First-principles data

With PET-OMAD-S (machine-learned potential), we obtain for tetragonal KAlSe2 in I-42d, #122 an elastic stiffness coefficient c11 of 65.98 GPa, an elastic stiffness coefficient c12 of 23.09 GPa, an elastic stiffness coefficient c13 of 19.53 GPa, an elastic stiffness coefficient c33 of 21.46 GPa and an elastic stiffness coefficient c44 of 13.92 GPa.